Calculated properties

Nb₂NiAu (space group P4/mmm) was studied in r²SCAN, where its plasma energy equals 5.81 eV, its rms Fermi velocity ⟨v_F²⟩^(1/2) equals 5.47 ×10⁵ m/s, its ρ_0 × λ equals 8.82 ×10⁻¹⁶ Ω m², its minimum plasma frequency equals 4.84 eV, its Drude plasma energy (maximum over directions) equals 6.24 eV and its ρ × λ (best axis) equals 7.39 ×10⁻¹⁶ Ω m². BaPtAs (space group I4₁md) was studied in r2SCAN+rVV10, where its V/N equals 25.1 Å^3/atom. Ta5S8 (space group P312) was studied in r2SCAN+rVV10, where its total magnetic moment per atom equals 0.00 μB/atom. SrAgInSn₂ (space group I4̄m2) was studied in r²SCAN, where its number of 5s electrons per tin atom in filled states equals 1.4, its occupied Sn 5s band center relative to the Fermi level equals -7.97 eV, its number of 5p electrons per tin atom in filled states equals 3.2 and its occupied Sn 5p band center relative to the Fermi level equals -3.03 eV. Within r²SCAN, the Mössbauer signal from 119Sn nuclei in Ti₁₂AlSn₃ (space group Pmmm) is found to have an average isomer shift relative to CaSnO₃ or SnO₂ of 1.49 mm/s. Within r²SCAN, Mg6InSn (space group P4/mmm) is found to have an avg. Bader vol. (Mg) of 10.6 Å^3, an avg. Bader vol. (In) of 56.7 Å^3 and an avg. Bader vol. (Sn) of 57.3 Å^3. Y4ZrCo5 (space group P4/mmm) was studied in r²SCAN, where its electronic DOS at the Fermi energy equals 0.43 per eV per atom. LiTlScBr5 (space group C2/c) was studied in r2SCAN+rVV10, where its V/N equals 30.3 Å^3/atom. InGa₂AlS₆ (space group C2/c) was studied in r²SCAN, where its avg. Bader vol. (In) equals 14.9 Å^3, its avg. Bader vol. (Ga) equals 12.5 Å^3, its avg. Bader vol. (Al) equals 5.0 Å^3 and its avg. Bader vol. (S) equals 26.5 Å^3. Within r2SCAN+U, Cs₆Cr₂O₇ (space group P2₁/c) is found to have a C46 of 0.2 GPa. Within r²SCAN, La2CuN2 (space group I4/mmm) is found to have a ΔE_f of -1.17 eV/atom. Within HSE06, CsTmSnCl₆ (space group P312) (remark: 4f levels left out) is found to have a theoretical minimum vertical gap between the valence and conduction bands of 4.90 eV, a theoretical electronic band gap E_g with SOC included of 4.63 eV and a theoretical smallest same-k valence-to-conduction gap with SOC of 4.63 eV. Within r²SCAN, YCo2B2C (space group I4/mmm) is found to have an ε″ (interband, 3 eV) of 10 and an ε″ (interband, 5 eV) of 6.3. Within r²SCAN, Sr₂AgGa₃Ge₄ (space group P4̄m2) is found to have an average interband ε₂ between 800 and 2500 nm of 23. Y₂Cu₂In₃ (space group C2/m) was studied in r²SCAN (remark: metallic, and in good metals electrons carry most of the heat), where its ratio of bulk to shear moduli (K/G) equals 1.88, its longitudinal acoustic velocity equals 4.34 km/s, its transverse elastic wave velocity v_t equals 2.42 km/s, its Debye velocity equals 2.69 km/s, its characteristic Debye temperature Θ equals 289 K and its κ_L,min equals 0.66 W m⁻¹ K⁻¹. N₃S₃F₃ (space group R3̄) was studied in HSE06, where its theoretical minimum vertical gap between the valence and conduction bands equals 5.51 eV and its theoretical electronic band gap E_g with SOC included equals 5.46 eV.